reaction MoH2Cp2* + H* → MoHCp2* + H2* on Mo(110) by optB88-vdW//rev-vdW-DF2 (remark: the same calculation in rev-vdW-DF2 missed its lab check; an adsorbate's ring lies on the surface, and has nearly left its metal; the barrier may be far too high, as the path may not begin at the reactant's lowest pose; probably too high; only an estimate, as no saddle converged) -> ΔE‡ from the separately adsorbed reactants 2.92 eV
the reaction Ru(Me-amd)2(CO)2* + H* → Ru(Me-amd)(CO)2* + HMe-amd* on Ru(10-15) precovered with 11.8 H per nm², 1.69 nm² cell, HMe-amd: N,N'-dimethylacetamidine, Me-amd: N,N'-dimethylacetamidinate by r2SCAN+rVV10//rev-vdW-DF2 (remark: the same calculation in rev-vdW-DF2 missed its lab check on clean surfaces' barriers; an adsorbed state may be short-lived; the barrier may be far too high, as the path may not begin at the reactant's lowest pose; the barrier may be too low, as DFT didn't follow the whole path; DFT didn't follow the whole path) -> ΔE‡ from the separately adsorbed reactants 2.46 eV
reaction TiI4* + Si* → TiI3* + SiI* on Si/Ti-terminated C54-TiSi2(131) (axes a < b < c) by optB88-vdW//rev-vdW-DF2 (remark: the same calculation in rev-vdW-DF2 missed its lab check; a lower path, on which other bonds change too, may exist) -> ΔE‡ from the separately adsorbed reactants 1.48 eV
*Ru(CH3)Cl3 + *H → *RuCl3 + *CH4 on the mixed Al/Ru-terminated RuAl(110) surface by RPBE//rev-vdW-DF2 (remark: the saddle is only one stage's, and another may be higher; DFT didn't follow the whole path) -> ΔE‡ from the separately adsorbed reactants 0.87 eV
bimolecular surface step from Al(CH3CH(CH2)CH3)2* + TiI4* to Al(CH3CH(CH2)CH3)2I* + TiI3* on Al3Ti(110) terminated by Al atoms by r2SCAN+rVV10//rev-vdW-DF2 (remark: the same calculation in rev-vdW-DF2 missed its lab check; may include the slab's own magnetism) -> ΔE‡ from the separately adsorbed reactants 0.67 eV
reaction Ir(MeCp)(chd)* + O* → Ir(cyclo[CH2CHCHCHCHCH])(MeCp)* + OH* on Ir(211) precovered with 7.7 O per nm², 1.82 nm² cell, chd: 1,3-cyclohexadiene by optB88-vdW//rev-vdW-DF2 (remark: the same calculation in rev-vdW-DF2 missed its lab check on clean surfaces' barriers; an adsorbate's ring lies on the surface, and has nearly left its metal; an adsorbed state may be short-lived; the barrier may be far too high, as the path may not begin at the reactant's lowest pose) -> ΔE‡ from the separately adsorbed reactants 1.64 eV
reaction Al(CH3CH(CH2)CH3)3* + Ni(tmeda)Cl2* → Al(CH3CH(CH2)CH3)3Cl* + Ni(tmeda)Cl* on Al-terminated NiAl(100), tmeda: tetramethylethylenediamine by RPBE//rev-vdW-DF2 (remark: only an estimate, as no saddle converged) -> ΔE‡ from the separately adsorbed reactants 1.16 eV
reaction Cu(P(CH3)3)(acac)* + O* → Cu(P(CH3)3)* + CH3C(O)2CHC(CH3)O* on Cu(111), acac: acetylacetonate by optB88-vdW//rev-vdW-DF2 (remark: the same calculation in rev-vdW-DF2 missed its lab check; the saddle is only one stage's, and another may be higher; DFT didn't follow the whole path) -> ΔE‡ from the separately adsorbed reactants 0.85 eV
reaction HfCp(NH)* + H* → Hf(NH)* + CpH* on Hf/N-terminated HfN(100) by RPBE//rev-vdW-DF2 (remark: the saddle is only one stage's, and another may be higher; DFT didn't follow the whole path) -> ΔE‡ from the separately adsorbed reactants 2.35 eV
the reaction Al(CH3)2ClI* + Cu* → Al(CH3)ClI* + Cu(CH3)* on Al/Cu-terminated η2-CuAl(001) (axes b < c < a) by rev-vdW-DF2 (remark: this method missed its lab check) -> ΔE‡ from the separately adsorbed reactants 1.14 eV
surface step CH3C(O)2CHC(CH3)O* + O* → CH3C(O)2CHC(CH2)O* + OH* on the (100) face of rhodium by r2SCAN+rVV10//rev-vdW-DF2 (remark: the same calculation in rev-vdW-DF2 missed its lab check; a lower path, on which other bonds change too, may exist) -> ΔE‡ from the separately adsorbed reactants 0.84 eV
TiCl4* + Si* → SiCl* + TiCl3* on Ti5Si3(0001) (mixed Si/Ti termination) by rev-vdW-DF2 (remark: this method missed its lab check; the program warned about an electronic state; only an estimate, as no saddle converged) -> ΔE‡ from the separately adsorbed reactants 0.60 eV